DFT results

Cu, (110) facet, 13.9-Å-thick slab / DFT-PBEsol / calculated band gap 0.0 eV; vs measured: bulk Cu (Fm-3m): band gap 0 eV (a metal, no gap)
hexagonal Na₃Sb [P6₃/mmc, No. 194], (0001) facet, 4.8-Å-thick slab / DFT-PBEsol / ionization energy 2.8 eV; vs measured: Na3Sb (P63/mmc): ionisation energy 3.1 eV (film, effective photoemission threshold of photocathode)